Compound; Space group; Case; Method; Remark; Result
InAl7N8; Cm; B_N center, alloy with ordered site occupancy, 2a crystallographic site with 4 adjacent aluminum atoms, 1.94 Å away on average; r2SCAN; the spin is unsure; "unpaired-spin count for q = +4 0.0; unpaired-spin count for q = +1 3; unpaired-spin count for q = 0 2; unpaired-spin count for q = -1 1; unpaired-spin count for q = -2 0.0; m_loc(B), q = +1, PAW-sphere projection 0.90 μB"
HfSiO4; I41/amd; Mo_i center; r2SCAN; "the spin is unsure; a lower state may be missing"; "unpaired-spin count for q = -2 0.0; unpaired-spin count for q = -4 0.0; m_loc(Mo), q = +5, PAW-sphere projection 0.81 μB; m_loc(Mo), q = +3, PAW-sphere projection 2.33 μB; m_loc(Mo), q = +2, PAW-sphere projection 1.66 μB; m_loc(Mo), q = +1, PAW-sphere projection 0.88 μB"
Si2CN4; Aea2; B_C center; r2SCAN; -; "unpaired-spin count for q = 0 1; unpaired-spin count for q = -1 0.0"
α-quartz SiO2; P3221; Li_i center; r2SCAN; a lower state may be missing; "unpaired-spin count for q = +1 0.0; unpaired-spin count for q = 0 1"
rutile SnO2; -; Se_O center; r2SCAN; -; "unpaired-spin count for q = +6 0.0; unpaired-spin count for q = +4 0.0; unpaired-spin count for q = +2 0.0; unpaired-spin count for q = +1 1; unpaired-spin count for q = 0 0.0"
GaAs; -; Sb_Ga center; r2SCAN; -; "unpaired-spin count for q = +2 0.0; unpaired-spin count for q = +1 1; unpaired-spin count for q = 0 0.0; m_loc(Sb), q = +1, PAW-sphere projection 0.10 μB"
α-MoTe2; -; As_Mo center; r2SCAN+rVV10; the spin is unsure; "unpaired-spin count for q = +1 2; unpaired-spin count for q = 0 1; unpaired-spin count for q = -1 0.0; unpaired-spin count for q = -2 1; m_loc(As), q = +1, PAW-sphere projection 0.01 μB; m_loc(As), q = 0, PAW-sphere projection 0.00 μB"
2H-WS2; P63/mmc; Mn_i center; r2SCAN+rVV10; a lower state may be missing; "unpaired-spin count for q = +2 5; unpaired-spin count for q = +1 4; unpaired-spin count for q = 0 3; m_loc(Mn), q = +2, PAW-sphere projection 4.30 μB; m_loc(Mn), q = +1, PAW-sphere projection 3.97 μB; m_loc(Mn), q = 0, PAW-sphere projection 3.06 μB"
AlAs; -; Cu_i center; r2SCAN; "a lower state may be missing; the spin is unsure"; "unpaired-spin count for q = +1 0.0; unpaired-spin count for q = 0 1; unpaired-spin count for q = -1 0.0; m_loc(Cu), q = 0, PAW-sphere projection 0.14 μB"
alpha-Al2O3; R-3c; Rh on Al's site; r2SCAN; the spin is unsure; "unpaired-spin count for q = +3 3; unpaired-spin count for q = +2 2; unpaired-spin count for q = +1 1; unpaired-spin count for q = 0 0.0; unpaired-spin count for q = -1 1; unpaired-spin count for q = -2 2"
InP; -; Au_In center; r2SCAN+rVV10; the spin is unsure; "unpaired-spin count for q = 0 2; unpaired-spin count for q = -1 1; unpaired-spin count for q = -2 0.0; m_loc(Au), q = 0, PAW-sphere projection 0.29 μB; m_loc(Au), q = -1, PAW-sphere projection 0.16 μB"
tetragonal MgF2; -; Si_F center; r2SCAN; the spin is unsure; "unpaired-spin count for q = -3 0.0; m_loc(Si), q = +2, PAW-sphere projection 0.29 μB; m_loc(Si), q = 0, PAW-sphere projection 0.27 μB; m_loc(Si), q = -1, PAW-sphere projection 0.51 μB; m_loc(Si), q = -2, PAW-sphere projection 0.24 μB"